Computed values

r2SCAN meta-GGA predicts that Cu at the coincidence interface of Ru(0001) with Ti(0001) (one solute atom per 1.01 nm², matched at 16:13 surface cells, rotated by 13.9°, Ti strained by 2.2% and 2.2%) (remark: not checked against measurements; an idealized interface, with no sites tried inside the Ti) has a segregation energy from a substitutional site in bulk Ru (negative if bound) (most stable site) of -0.61 eV.